When neutral Iᵢ in TlMnAsI₆ (space group No. 149) (27-atom cell) is calculated with DFT (r2SCAN), the cell spin magnetic moment is 14 μB and the largest local spin magnetic moment μ_spin is 4.595 μB.
When Nb_Co in CsCl-type CoSi (25% Nb) is calculated with HSE03 (remark: doubtful), the cell spin magnetic moment is 1.872 μB and the largest local spin magnetic moment μ_spin is 0.988 μB.
We ran TASK on Sn_S (site 1 of 2) in 4H-ZnS (1 in 16) (remark: doubtful: the moment doesn't fit the electron count, so bands are partly filled on this k-mesh) and found that its cell spin magnetic moment is 0.875 μB and its largest local spin magnetic moment μ_spin is 0.197 μB.
When Al_Ni (site 1 of 2) in Cs₄CdNi₃F₁₂ (space group No. 166) (1 in 6) is calculated with DFT (r2SCAN), the cell spin magnetic moment is 9 μB and the largest local spin magnetic moment μ_spin is 1.734 μB.
When Pd substituting for Nb (3-fold site) in Ba5Nb4O15 (space group P-3m1) (1 in 4) is calculated with TASK, the cell spin magnetic moment is 1.008 μB and the largest local spin magnetic moment μ_spin is 0.248 μB.
We ran r2SCAN+D3(BJ)-ATM on Se_F (2-fold site) in a sheet of PtOF₂ (1 in 16) and found that its cell spin magnetic moment is 1 μB and its largest local spin magnetic moment μ_spin is 0.531 μB.
When Mn_Sn in kesterite Cu₂ZnSnSe₄ (space group No. 82) (1 in 4) is calculated with DFT (r2SCAN) (remark: doubtful: the moment doesn't fit the electron count, so bands are partly filled on this k-mesh), the cell spin magnetic moment is 3.218 μB and the largest local spin magnetic moment μ_spin is 4.160 μB.
We ran DFT (PBEsol) on neutral Hᵢ in Rb₂O (space group No. 166) (24-atom cell) (remark: doubtful: the moment doesn't fit the electron count, so bands are partly filled on this k-mesh) and found that its cell spin magnetic moment is 0.556 μB and its largest local spin magnetic moment μ_spin is 0.007 μB.
We ran revTPSS on neutral Sr_Te in SrTeO₄ (space group No. 15) (24-atom cell) and found that its cell spin magnetic moment is 0.001 μB and its largest local spin magnetic moment μ_spin is 0.303 μB.
When C substituting for N (next to 1 Mg and 3 Sc) in MgSc6SnN8 (space group P-42m) (1 in 16) is calculated with DFT (r2SCAN), the cell spin magnetic moment is 1 μB and the largest local spin magnetic moment μ_spin is 0.555 μB.
When Cl_O (4-fold site) in Mg₂BiAsO₆ (space group No. 63) (1 in 24) is calculated with DFT (LDA) (remark: doubtful), the cell spin magnetic moment is 0.002 μB and the largest local spin magnetic moment μ_spin is 0.000 μB.
We ran DFT (r2SCAN) on In_Pb in PbBiO₂F (space group No. 11) (1 in 6) and found that its cell spin magnetic moment is 0.999 μB and its largest local spin magnetic moment μ_spin is 0.317 μB.
We ran DFT (PBEsol) on Nb substituting for Cr in VMo2CrO6 (space group R3) (1 in 4) (remark: doubtful) and found that its cell spin magnetic moment is 0.000 μB and its largest local spin magnetic moment μ_spin is 0.000 μB.
We ran DFT (r2SCAN) on Ga_Zn in Sr₃ZnPtO₆ (space group No. 167) (1 in 4) and found that its cell spin magnetic moment is 1 μB and its largest local spin magnetic moment μ_spin is 0.280 μB.
We ran DFT (r2SCAN) on neutral Vac_P (site 3 of 5) in ordered In₀.₄Al₀.₆P (space group No. 8) (30-atom cell) and found that its cell spin magnetic moment is 0.999 μB and its largest local spin magnetic moment μ_spin is 0.117 μB.
When neutral Al_Zn in Zn₂CrAl₃O₈ (space group No. 166) (28-atom cell) is calculated with DFT (r2SCAN), the cell spin magnetic moment is 6.969 μB and the largest local spin magnetic moment μ_spin is 3.046 μB.
When Cr_V in TiVO₄ (space group No. 29) (25% Cr) is calculated with HISS, the cell spin magnetic moment is 5 μB and the largest local spin magnetic moment μ_spin is 2.575 μB.
When neutral Vac_P (next to 1 B) in Ga₃Al₂B₃P₈ (space group No. 16) (32-atom cell) is calculated with vdW-DF2 (remark: doubtful: the moment doesn't fit the electron count, so bands are partly filled on this k-mesh), the cell spin magnetic moment is 0.815 μB and the largest local spin magnetic moment μ_spin is 0.108 μB.
We ran DFT (PBEsol) on Au substituting for Y (site 2 of 4) in Ba3Y4O9 (space group R3) (1 in 8) (remark: doubtful: the cell's symmetry or starting geometry may have kept it from a lower structure) and found that its cell spin magnetic moment is 2 μB and its largest local spin magnetic moment μ_spin is 0.702 μB.
We ran vdW-DF-C09 on a neutral Ag vacancy (3-fold site) in Ag3PtF7 (space group Cm) (33-atom cell) and found that its cell spin magnetic moment is 0.915 μB and its largest local spin magnetic moment μ_spin is 0.211 μB.
When a neutral O interstitial in Cr2TiO4 (space group Fddd) (28-atom cell) is calculated with DFT (PBEsol), the cell spin magnetic moment is 0.000 μB and the largest local spin magnetic moment μ_spin is 2.858 μB.
When Bi_Ca in CsCaHF₂ (space group No. 123) (1 in 6) is calculated with DFT (r2SCAN), the cell spin magnetic moment is 1 μB.
We ran TASK on neutral Vac_P (site 3 of 6) in Al₇P₆As (space group No. 160) (56-atom cell) (remark: doubtful) and found that its cell spin magnetic moment is 1.013 μB.
We ran LDA+U on neutral Vac_Se in FeSeO₃F (space group No. 14) (48-atom cell) (remark: not the ground state) and found that its cell spin magnetic moment is 40 μB and its largest local spin magnetic moment μ_spin is 4.196 μB.